Relaxed structures from a DFT study of the aqueous cleavage of the Zr-O bond of Zr(OH)3-OZr(OH)3 (a cluster model of ZrO2) by OH⁻; 2 further explicit waters, hydrolysis

They can include metastable forms and fragments. Learned potentials proposed many of the starting structures.

The reactants' complex (11 H, 10 O and 2 Zr atoms, charge -1, singlet), relaxed in B3LYP-D4 in a continuum of water:
23
pbc="F F F"
O -0.522 3.033 2.569
Zr -0.558 1.278 1.591
O -2.349 0.731 2.412
O -0.361 2.164 -0.273
O -0.826 -0.535 0.412
Zr 0.582 -1.597 -0.944
O 2.117 -0.689 0.124
O -1.024 -1.857 -2.198
O 1.901 -2.361 -2.318
O 1.11 0.496 2.375
O 0.651 0.508 -1.993
O 0.415 -3.28 0.179
H -1.022 3.827 2.789
H -2.782 1.341 3.026
H 0.268 1.221 -1.381
H 0.14 0.559 -2.815
H -1.518 -1.186 -2.686
H 1.617 -2.716 -3.171
H 2.601 0.068 -0.234
H -0.165 3.11 -0.331
H -1.745 -0.766 0.216
H -0.129 -3.338 0.977
H 1.6 -0.013 1.677

The products' complex (11 H, 10 O and 2 Zr atoms, charge -1, singlet), relaxed in B3LYP-D4 in a continuum of water:
23
pbc="F F F"
O -1.181 1.039 1.419
Zr -2.147 0.848 -0.293
O -1.1 0.678 -2.046
O -2.668 2.775 -0.587
O -1.603 -1.372 -0.153
Zr 2.222 -0.478 0.225
O 3.648 -1.938 0.404
O 1.445 0.542 1.862
O 3.689 0.948 0.076
O -4.06 0.173 -0.216
O 0.72 -1.902 0.726
O 1.464 -0.252 -1.604
H -0.219 0.874 1.606
H -1.088 1.436 -2.648
H -3.135 3.18 -1.33
H -0.659 -1.613 0.199
H 1.912 1.352 2.114
H 4.252 1.365 0.741
H 3.335 -2.848 0.516
H 0.638 -2.232 1.631
H -1.768 -1.932 -0.927
H 0.555 0.087 -1.793
H -4.25 -0.73 0.077
